According to r²SCAN, Zn5AuCo in P4/mmm (remark: metallic, and in good metals electrons carry most of the heat) has a ratio of bulk modulus to shear modulus of 2.88, a longitudinal acoustic velocity of 4.09 km/s, a shear-wave speed c_s of 1.99 km/s, a Debye-averaged speed of sound of 2.24 km/s, a Debye temperature T_D of 272 K and a κ_L,min of 0.75 W m-1 K-1.

At the r²SCAN level, NdAgPb in P63mc (remark: metallic, and in good metals electrons carry most of the heat) shows a ratio of bulk modulus to shear modulus of 1.78, a longitudinal acoustic velocity of 3.49 km/s, a shear-wave speed c_s of 1.98 km/s, a Debye-averaged speed of sound of 2.20 km/s, a Debye temperature T_D of 220 K and a κ_L,min of 0.47 W m-1 K-1.

According to r²SCAN, Mg2Pd3Ga in P-3m1 (remark: metallic, and in good metals electrons carry most of the heat) has a ratio of bulk modulus to shear modulus of 4.00, a longitudinal acoustic velocity of 4.54 km/s, a shear-wave speed c_s of 1.96 km/s, a Debye-averaged speed of sound of 2.22 km/s, a Debye temperature T_D of 267 K and a κ_L,min of 0.77 W m-1 K-1.

According to r²SCAN, FeMnCaP2 in I-4m2 (remark: metallic, and in good metals electrons carry most of the heat) has a ratio of bulk modulus to shear modulus of 1.61, a longitudinal acoustic velocity of 4.73 km/s, a shear-wave speed c_s of 2.76 km/s, a Debye-averaged speed of sound of 3.06 km/s, a Debye temperature T_D of 356 K and a κ_L,min of 0.87 W m-1 K-1.

According to r2SCAN+U, IrCr2BiO8 in Cmmm has a ratio of bulk modulus to shear modulus of 2.07, a longitudinal acoustic velocity of 6.60 km/s, a shear-wave speed c_s of 3.57 km/s, a Debye-averaged speed of sound of 3.99 km/s, a Debye temperature T_D of 534 K and a κ_L,min of 1.5 W m-1 K-1.

At the r²SCAN level, LuRhIn in Pnma (remark: metallic, and in good metals electrons carry most of the heat) shows a ratio of bulk modulus to shear modulus of 4.27, a longitudinal acoustic velocity of 3.72 km/s, a shear-wave speed c_s of 1.57 km/s, a Debye-averaged speed of sound of 1.77 km/s, a Debye temperature T_D of 194 K and a κ_L,min of 0.51 W m-1 K-1.

According to r²SCAN, AuNi4La in P-6m2 (remark: metallic, and in good metals electrons carry most of the heat) has a ratio of bulk modulus to shear modulus of 2.71, a longitudinal acoustic velocity of 4.53 km/s, a shear-wave speed c_s of 2.25 km/s, a Debye-averaged speed of sound of 2.53 km/s, a Debye temperature T_D of 302 K and a κ_L,min of 0.81 W m-1 K-1.

According to r2SCAN+rVV10, TiTeSe4 in C2/m has a ratio of bulk modulus to shear modulus of 1.77, a longitudinal acoustic velocity of 3.27 km/s, a shear-wave speed c_s of 1.86 km/s, a Debye-averaged speed of sound of 2.07 km/s, a Debye temperature T_D of 209 K and a κ_L,min of 0.45 W m-1 K-1.

According to r2SCAN+rVV10, Zn4(C2O4)(PO4)2·2H2O in P21/c has a ratio of bulk modulus to shear modulus of 2.19, a longitudinal acoustic velocity of 5.27 km/s, a shear-wave speed c_s of 2.81 km/s, a Debye-averaged speed of sound of 3.14 km/s, a Debye temperature T_D of 435 K and a κ_L,min of 1.3 W m-1 K-1.

According to r²SCAN, RuCuAgO4 in Imma has a ratio of bulk modulus to shear modulus of 4.47, a longitudinal acoustic velocity of 5.05 km/s, a shear-wave speed c_s of 2.10 km/s, a Debye-averaged speed of sound of 2.37 km/s, a Debye temperature T_D of 308 K and a κ_L,min of 0.98 W m-1 K-1.

At the r²SCAN level, LaAgSe2O8 in P-1 shows a ratio of bulk modulus to shear modulus of 2.98, a longitudinal acoustic velocity of 4.08 km/s, a shear-wave speed c_s of 1.96 km/s, a Debye-averaged speed of sound of 2.21 km/s, a Debye temperature T_D of 268 K and a κ_L,min of 0.74 W m-1 K-1.

According to r²SCAN, AlKF4 in P21/m has a ratio of bulk modulus to shear modulus of 1.79, a longitudinal acoustic velocity of 5.28 km/s, a shear-wave speed c_s of 2.99 km/s, a Debye-averaged speed of sound of 3.32 km/s, a Debye temperature T_D of 414 K and a κ_L,min of 1.1 W m-1 K-1.